compound, symmetry, system, method, conduction-band effective mass [m0], experiment
PbO (lead(II) oxide), "P4/nmm, No. 129", -, r2SCAN, 0.51, -
NaYO2, P63/mmc, carriers: electrons, HSE06 with spin-orbit coupling where it matters, 0.45, -
NaSnSb, "P63mc, No. 186", -, r2SCAN+rVV10, 0.24, -
NaCuO2 (sodium cuprate(III)), "C2/m, No. 12", -, r2SCAN, 0.92, -
LiHoS2, "R-3m, No. 166", -, r2SCAN+rVV10, 0.45, -
RbAu (rubidium auride), "Cmcm, No. 63", -, r2SCAN+rVV10, 0.21, -
NaSnN, "P63mc, No. 186", -, r2SCAN, 0.23, -
Ba2InNbO6 (barium indium niobate), "Fm-3m, No. 225", -, r2SCAN, 2.43, -
Tl2CdHfSe4, C2/c, -, r2SCAN+rVV10, 0.49, -
PbSb2O6-type calcium metaantimonate, "P-31m, No. 162", -, r2SCAN+rVV10, 0.42, -
KLuSe2, "R-3m, No. 166", -, r2SCAN, 0.52, -
WMo2Te6, "R3m, No. 160", -, r2SCAN, 0.50, -
CsAu3S2, "P-3m1, No. 164", -, r2SCAN+rVV10, 0.37, -
KSnSb, P3m1, -, r2SCAN+rVV10, 0.23, -
Cd2SeBr2, "P-3m1, No. 164", -, r2SCAN, 0.36, -
MgSnN2, Pna21, -, r2SCAN+rVV10, 0.19, -
LiZnN, F-43m, -, r2SCAN, 0.16, -
alpha-GeTe, R3m, -, r2SCAN+rVV10, 0.17, -
Cs2CdO2, "I4/mmm, No. 139", -, r2SCAN+rVV10, 0.76, -
Ca6Ge2Se3S5, Cm, -, r2SCAN, 0.28, -
pseudocubic cadmium indium selenide, -, -, r2SCAN, 0.17, "electron mass = 0.15 m_e (α, 300 K, thermoelectric power)"
Zr2RhIrBi2, "I-42d, No. 122", -, r2SCAN+rVV10, 0.36, -
arsenopyrite-type RuSbTe, -, -, r2SCAN, 2.47, -
anti-Ruddlesden–Popper Ca4As2O, I4/mmm, -, r2SCAN, 0.33, -